crystal & symmetry & case & method & remark & result \\
\hline
alpha-quartz SiO2 & P3221 & F on O's site next to Ge on Si's site, in its lowest form at each charge & r2SCAN & the supercell may bias an open shell's anisotropy; not checked against measurements & formation energy sensitivity to equibiaxial tensile strain in the (001) plane for the defect with charge 0, ∂E$_{form}$/∂ε -74 meV/%; dE_f/dε for uniaxial stress ∥ [100] (ε > 0 in tension, q = 0, min. over orientations) -46 meV/%; maximum ∂E$_{form}$/∂ε over orientations, uniaxial tension along [100] with lateral relaxation, charge state 0 -16 meV/% \\
monoclinic Ga$_2$O$_3$ & - & germanium substitutional on gallium paired with an iron substitutional on gallium, in its lowest form at each charge & DD-r2SCAN & the supercell may bias an open shell's anisotropy; not checked against measurements & ∂E^f/∂ε$_{biax}$, (001) plane, tensile ε > 0, q = +1, E$_F$ = VBM -13 meV/%; dE_f/dε (uniaxial stress ∥ [100], tensile ε > 0, q = +1, E$_F$ = E$_{VBM}$) -9 meV/% \\